Computed values

Ga2GeS4 [C2/m] | DFT-r2SCAN | mass density 4.06 g/cm³ | ΔE vs. competing phases 182 meV per atom | cohesive energy 3.54 eV atom⁻¹
Bi2GeS4 [R-3m] | vdW-DF3-opt2 | mass density 6.06 g/cm³ | ΔE vs. competing phases 34 meV per atom
hexagonal Sc$_2$CBi [#194] | DFT-PBEsol | mass density 7.05 g/cm³ | ΔE vs. competing phases -57 meV per atom | electronic density of states at the Fermi level N(E$_F$) 0.29 per eV per atom
CeCoGe [P4/nmm] | DFT-PBEsol | mass density 8.19 g/cm³ | ΔE vs. competing phases 65 meV per atom | electronic density of states at the Fermi level N(E$_F$) 1.69 per eV per atom
Y3InO6 [R-3] | r2SCAN+rVV10 | mass density 5.52 g/cm³ | ΔE vs. competing phases 9 meV per atom | cohesive energy 6.69 eV atom⁻¹
rhombohedral Ta$_8$Os [#148] | DFT-r2SCAN | mass density 17.30 g/cm³ | ΔE vs. competing phases 12 meV per atom | cohesive energy 8.13 eV atom⁻¹ | electronic density of states at the Fermi level N(E$_F$) 0.96 per eV per atom
cubic ordered Mg$_{0.25}$Zn$_{0.75}$S [#215] | DFT-r2SCAN | mass density 3.57 g/cm³ | ΔE vs. competing phases 18 meV per atom | cohesive energy 3.37 eV atom⁻¹
tetragonal Sm$_2$O$_2$Te [#139] | DFT-r2SCAN | mass density 7.49 g/cm³ | ΔE vs. competing phases -157 meV per atom
ZrSn2S4 [Pbam] | r2SCAN+rVV10 | mass density 4.24 g/cm³ | ΔE vs. competing phases 39 meV per atom | cohesive energy 4.64 eV atom⁻¹
tetragonal AgCu$_7$In$_8$Te$_{16}$ [#82] | r2SCANh | mass density 5.95 g/cm³ | ΔE vs. competing phases 3 meV per atom
clinopyroxene MgGeO3 [C2/c] | r2SCAN+rVV10 | mass density 4.47 g/cm³ | ΔE vs. competing phases 3 meV per atom | cohesive energy 5.29 eV atom⁻¹ [experiment: MgGeO3 (ilmenite, R-3): density 4.97 g/cm³]
orthorhombic Sc$_6$Ir$_5$Zn [#71] | DFT-r2SCAN | mass density 10.68 g/cm³ | ΔE vs. competing phases 7 meV per atom | cohesive energy 6.12 eV atom⁻¹ | electronic density of states at the Fermi level N(E$_F$) 0.37 per eV per atom
Li4Pt3Si [R32] | DFT-r2SCAN | mass density 9.39 g/cm³ | ΔE vs. competing phases -38 meV per atom | cohesive energy 4.25 eV atom⁻¹ | electronic density of states at the Fermi level N(E$_F$) 0.28 per eV per atom
tetragonal Sc$_2$Ir$_5$SiB$_2$ [#127] | DFT-r2SCAN | mass density 13.94 g/cm³ | ΔE vs. competing phases -24 meV per atom | cohesive energy 7.00 eV atom⁻¹ | electronic density of states at the Fermi level N(E$_F$) 0.24 per eV per atom
V3N2 [P63/mmc] | DFT-r2SCAN | mass density 6.23 g/cm³ | ΔE vs. competing phases 143 meV per atom | cohesive energy 5.77 eV atom⁻¹ | electronic density of states at the Fermi level N(E$_F$) 0.72 per eV per atom
pyrochlore Dy$_2$Zr$_2$O$_7$ | DFT-r2SCAN | mass density 7.15 g/cm³ | ΔE vs. competing phases 54 meV per atom [experiment: Dy2Zr2O7 (fluorite, Fm-3m): density 7.273 g/cm³ (theoretical full density)]